Calculated properties

compound & system & theory & remark & common logarithm of the net per-site reaction rate in s⁻¹ at 150 °C, competition from other reactions ignored & common logarithm of the net per-site reaction rate in s⁻¹ at 250 °C, competition from other reactions ignored & common logarithm of the net per-site reaction rate in s⁻¹ at 350 °C, competition from other reactions ignored \\
\hline
hydroxylated monoclinic HfO2(-111) slab with a terminal OH density of 2.3 nm⁻² and a bridging OH density of 2.3 nm⁻² & reaction [C6H5N]H* + Hf(NMe2)4 → [C6H5N]Hf(NMe2)3* + HNMe2 (Hf(NMe2)4 = tetrakis(dimethylamido)hafnium) at a full inhibitor layer of aniline (bound by aniline + OH* → C6H6N* + H2O; 4.6 per nm²), less one molecule per cell,, supercell area 1.31 nm², p_gas = 10 Pa & transition-state theory on optB88-vdW//r²SCAN+rVV10 & not checked against measurements; from a constrained structure, not a true saddle; the final products' energy is unknown; with estimated vibrations & -48.3 & -40.7 & -35.6 \\